DFT results

compound & space group & system & method & V/N [Å³ per atom] \\
\hline
Heusler NbCo2Al & Fm-3m & biaxially strained by -0.8% in the (001) plane & r²SCAN & 13.0 \\